{"compound": "Ca4PdIn", "space_group": "No. 15", "method": "PBEsol", "K0 [GPa]": 31}
{"compound": "PdZnIn4", "space_group": "No. 123", "method": "HSE06", "DOS within ~0.2 eV of EF [states/eV per atom]": 0.310}